First-principles data

RPBE//r2SCAN+rVV10 run on S-adsorbed ZrN(100) (θ = 7.2 S/nm², initially adsorbate-free surface), reaction H2S(g) → S(surface) + H2(g), 0.84 nm² cell (remark: not checked against measurements; a rebuilt layer, which a real surface needn't reach; the slab may be too thin) finished: mean energy of reaction for building up this coverage from zero = -1.16 eV
HSE06//r2SCAN+rVV10 run on Ge(111), with one Cl on each top Ge atom, after adsorbing 3.2 Cl per nm², reaction HCl(g) → Cl(surface) + 1/2 H2(g), 1.25 nm² cell (remark: r2SCAN+rVV10 missed its lab check on metals; a rebuilt layer, which a real surface needn't reach) finished: mean energy of reaction for building up this coverage from zero = 0.44 eV